Crystal	Symmetry	Case	Theory	Remark	Result
Ca6NOSn2	No. 225	-	PBEsol+SOC	-	room-temperature resistivity 43.0 μΩ-cm
BaPb	No. 63	-	HSE06+SOC	-	relaxation-time-normalized electrical conductivity of the undoped crystal at 300 K 85 ×10¹⁸ per Ω m s; relaxation-time-normalized electrical conductivity of the undoped crystal at 600 K 86 ×10¹⁸ per Ω m s; relaxation-time-normalized electrical conductivity of the undoped crystal at 900 K 87 ×10¹⁸ per Ω m s
Ga2SSe2	No. 9	-	r²SCAN	-	S rms displacement from equilibrium along a, ⟨u_a²⟩^(1/2), at 298 K 0.101 Å; rms displacement of S along the b axis at 298 K 0.116 Å; S c-axis RMS displacement at 298 K 0.096 Å
Ba8V7O22	C2/m	at 600 K	r2SCAN+U	-	Λ_median of heat-carrying phonons 4.3 nm; median vg of heat-carrying phonons 2.2 km s⁻¹; median phonon lifetime (heat-carrying modes) 1.9 ps
O4Sr2Tc	No. 139	evaluated at temperature T = 300 K	r²SCAN	-	Λ_median of heat-carrying phonons 22 nm; median vg of heat-carrying phonons 3.3 km s⁻¹; median phonon lifetime (heat-carrying modes) 6.6 ps
CaCu2GeS4	No. 121	-	r²SCAN	-	highest linear electro-optical (Pockels) coefficient 3.52 pm/V; maximum electro-optic figure of merit n³r 60.8 pm/V; largest electro-optic n³r normalised to the permittivity along the field 6.29 pm/V
C8H11NO7	No. 2	-	r2SCAN+rVV10 and r2SCAN	-	αe 6.03; Fröhlich polaron coupling constant for holes 7.07; effective longitudinal optical phonon frequency 64 meV
GaInS2Se2Zn	No. 1	-	r²SCAN	signs depend on the cell's orientation	Pockels coefficient r41 -3.51 pm/V; Pockels coefficient r52 -3.49 pm/V; Pockels coefficient r63 -3.14 pm/V; Pockels coefficient r43 -0.50 pm/V; Pockels coefficient r11 -0.44 pm/V; Pockels coefficient r53 -0.42 pm/V
CaLa2O6Pt	No. 14	evaluated at temperature T = 600 K	r²SCAN	-	Λ_median of heat-carrying phonons 14 nm; median vg of heat-carrying phonons 2.7 km s⁻¹; median phonon lifetime (heat-carrying modes) 4.5 ps
F6FeSr2	No. 14	-	r2SCAN+U	-	F rms displacement from equilibrium along a, ⟨u_a²⟩^(1/2), at 298 K 0.131 Å; rms displacement of F along the b axis at 298 K 0.116 Å; F c-axis RMS displacement at 298 K 0.120 Å
Bi4SnTe7	No. 164	-	HSE06+SOC	-	σaa/τ at zero doping and T = 300 K 1.0 ×10¹⁸ per Ω m s; σaa/τ at zero doping and T = 600 K 4.0 ×10¹⁸ per Ω m s; σaa/τ at zero doping and T = 900 K 7.5 ×10¹⁸ per Ω m s
Ba3Sb2	No. 164	evaluated at temperature T = 300 K	r2SCAN+rVV10	-	κL along a in a single 100 nm grain 0.91 W/m·K; intragrain lattice thermal conductivity along b for a grain size of 100 nm 0.91 W/m·K; intragrain lattice thermal conductivity along c for a grain size of 100 nm 0.79 W/m·K
zircon-type O4PrV	-	evaluated at temperature T = 300 K	r²SCAN	-	lattice component of thermal conductivity (κl) 9.3 W/m·K; isotopically pure lattice thermal conductivity 9.4 W/m·K; κ_lat (grain size 100 nm) 6.1 W/m·K; lattice thermal diffusivity (D_lat) 4.5 mm²/s; heat capacity at constant volume (Cv) 2.09 MJ/(m³ K); heat-capacity-weighted anharmonic linewidth-to-frequency ratio in percent 2.0
rocksalt CaPo	-	-	r2SCAN and r2SCAN+rVV10	-	static relative permittivity 12.3
Al2CGa	No. 194	-	r²SCAN	-	(1/ρ)(dρ/dT) at 300 K 0.36 % per K; specific electrical resistance at 77 K 3.6 μΩ-cm; lowest 8 nm nanowire resistivity among the three axes at 300 K 25 μΩ-cm; current-weighted carrier mean free path ℓ (300 K) 9.7 nm; τ_Drude (300 K) 8.2 fs; Wiedemann–Franz estimate of κe at T = 300 K 39 W/m·K
Cd2MgSe3	No. 44	evaluated at temperature T = 300 K	r2SCAN+rVV10	-	lattice component of thermal conductivity (κl) 5.0 W/m·K; isotopically pure lattice thermal conductivity 5.1 W/m·K; κ_lat (grain size 100 nm) 2.5 W/m·K; lattice thermal diffusivity (D_lat) 3.5 mm²/s; heat capacity at constant volume (Cv) 1.43 MJ/(m³ K); heat-capacity-weighted anharmonic linewidth-to-frequency ratio in percent 1.8
CuO6Se2Sr	No. 15	-	r²SCAN	-	average vibrational frequency of the strontium atoms 124 cm⁻¹; average vibrational frequency of the copper atoms 211 cm⁻¹; average vibrational frequency of the selenium atoms 254 cm⁻¹; average vibrational frequency of the oxygen atoms 428 cm⁻¹
Ca2HfO6Ti	No. 14	hole carriers	HSE06+SOC	-	Seebeck coefficient at 600 K and a carrier concentration of 1e+18 cm⁻³ 770 uV/K; Seebeck coefficient at 600 K and a carrier concentration of 1e+19 cm⁻³ 572 uV/K; Seebeck coefficient at 600 K and a carrier concentration of 1e+20 cm⁻³ 378 uV/K; Seebeck coefficient at 600 K and a carrier concentration of 1e+21 cm⁻³ 209 uV/K
O5SiSr3	No. 140	conduction electrons	HSE06+SOC	-	maximum power factor divided by relaxation time at 300 K with a Seebeck coefficient magnitude of at least 100 μV/K 2.6 ×10¹⁰ W/(m K² s); maximum power factor divided by relaxation time at 600 K with a Seebeck coefficient magnitude of at least 100 μV/K 19 ×10¹⁰ W/(m K² s)
GaMgRhTi	No. 216	evaluated at temperature T = 300 K	r²SCAN	-	cubic force at classical thermal amplitudes (% of harmonic) 13; four-phonon percentage of the total scattering rate of heat-carrying phonons 7; percentage contribution of tunneling to thermal conductivity 4
CoCu2O3	No. 59	evaluated at temperature T = 300 K	r2SCAN+U	-	median group velocity of heat-carrying phonons along the direction of lowest thermal conductivity 1.7 km s⁻¹; median relaxation time of heat-carrying phonons along the lowest-κ direction 29 ps
CdC2O4·3H2O	No. 2	hole carriers	HSE06+SOC	The holes are so heavy that they may hop rather than move in bands, which the calculation assumes	Seebeck coefficient at 600 K and a carrier concentration of 1e+18 cm⁻³ 800 uV/K; Seebeck coefficient at 600 K and a carrier concentration of 1e+19 cm⁻³ 602 uV/K; Seebeck coefficient at 600 K and a carrier concentration of 1e+20 cm⁻³ 403 uV/K; Seebeck coefficient at 600 K and a carrier concentration of 1e+21 cm⁻³ 202 uV/K
Ba8In8O19	No. 8	conduction electrons	r2SCAN+SOC	-	Seebeck coefficient at 600 K and a carrier concentration of 1e+18 cm⁻³ -508 uV/K; Seebeck coefficient at 600 K and a carrier concentration of 1e+19 cm⁻³ -312 uV/K; Seebeck coefficient at 600 K and a carrier concentration of 1e+20 cm⁻³ -135 uV/K; Seebeck coefficient at 600 K and a carrier concentration of 1e+21 cm⁻³ -19 uV/K
Ba3CaO6Sr2	No. 12	-	r²SCAN	-	Ba rms displacement from equilibrium along a, ⟨u_a²⟩^(1/2), at 298 K 0.089 Å; rms displacement of Ba along the b axis at 298 K 0.089 Å; Ba c-axis RMS displacement at 298 K 0.094 Å; Sr rms displacement from equilibrium along a, ⟨u_a²⟩^(1/2), at 298 K 0.087 Å; rms displacement of Sr along the b axis at 298 K 0.086 Å; Sr c-axis RMS displacement at 298 K 0.081 Å